According to HSE06 hybrid DFT, an isolated sheet of Zr3Se4Te2 has a conduction band minimum below the vacuum level of 4.88 eV. At the HSE06 hybrid DFT level, a neutral Se interstitial (Se_i) in trigonal Mg3Cd3S2Se4 [P3m1, No. 156] (cell size N_atoms = 36) shows a largest host-atom relaxation distance of 1.309 Å. At the HSE06+D3(BJ) level, Sn replacing Ga (Sn_Ga) (site 1 of 2) in rhombohedral Ga2PbBr6 [R3, No. 146] (1 in every 8 substituted) shows a calculated largest gap near EF of 1.749 eV, a calculated HOMO-LUMO gap of 1.198 eV, a net magnetic moment of the simulation cell (spin only) of 1 μB and a largest local spin magnetic moment μ_spin of 0.253 μB. At the r2SCAN meta-GGA level, triclinic CaNb3O8 [P1, No. 1] shows a D(E) averaged from about 0.4 eV below to about 0.4 eV above EF of 0.253 states/eV per atom. At the DFT (PBEsol) level, a tetragonal TaSe4(110) slab [P4/mcc, No. 124] (d_slab = 12.5 Å) shows a WF of 4.02 eV. According to DFT (PBEsol), N replacing C (N_C) in tetragonal Si2C (disilicon carbide) [I41/amd, No. 141] (1 in every 10 substituted) has a substitutional energy of -0.06 eV. According to HISS, the (010) surface of Rb2MgZn2Se4 [C2/m] (8.0 Å film) has an ionization potential of 5.31 eV. According to DFT (PBEsol), a tetragonal MgBeZn2O4(100) slab [I-42m, No. 121] (d_slab = 8.8 Å) has an ionization potential of 6.22 eV. According to r2SCAN+D3(BJ), Hf substituting for La in Rb3LaCl6 [R-3] (1 in 4) has a substitutional energy of 3.33 eV. According to r2SCAN meta-GGA, a monoclinic Ca2Pt2In(100) slab [C2/c, No. 15] (d_slab = 19.3 Å) has a D(E) averaged from about 0.2 eV below to about 0.2 eV above EF of 0.413 states/eV per atom. According to GFN1-xTB (tight binding), Br replacing Se (Br_Se) (site 1 of 4) in 4H-niobium(IV) selenide [P-6m2, No. 187] (1 in every 24 substituted) (remark: doubtful: it relaxed to a cell whose proportions differ from the given one's by over 8%) has a D(E) averaged from about 0.4 eV below to about 0.4 eV above EF of 1.084 states/eV per atom. At the PBEsol+D3 level, monoclinic Ca2Ag3AuGe2S4Se4 [P2, No. 3] (remark: doubtful: it includes the strain energy of another functional's geometry) shows an enthalpy of mixing ΔH_mix from the C2 end members CaAu2GeS2Se2 and CaAg2GeS2Se2 of 9.286 meV per atom. At the MS1 level, Si substituting for Ga in La3Ga [P63/mmc] (1 in 6) (remark: doubtful: it includes the strain energy of another functional's geometry) shows a substitutional energy of 0.07 eV. At the DFT (PBEsol) level, tetragonal MgHgGePbP4 [I-4, No. 82] shows an arithmetic mean of the Voigt and Reuss shear moduli of 27.68 GPa, a Hill Young's modulus EH of 72.43 GPa, an elastic stiffness coefficient c11 of 90.82 GPa, an elastic stiffness coefficient c12 of 52.30 GPa, an elastic stiffness coefficient c13 of 50.93 GPa and an elastic stiffness coefficient c33 of 78.73 GPa. At the r2SCAN meta-GGA level, LaY6LuSi8 [Cm] shows a bulk modulus K of 87 GPa. At the r2SCAN+D3(BJ)-ATM level, a monoclinic Ca2LaTaO6(010) slab [C2/m, No. 12] (d_slab = 5.9 Å) shows an ionization potential of 5.28 eV.